According to r²SCAN+rVV10 with HSE06 band edges, tetragonal RbAlF₄ (001) grown on scheelite-type CaWO₄ (001) has a valence band offset of the film with respect to the substrate of 0.511 eV and a conduction band offset of the film with respect to the substrate of 4.59 eV.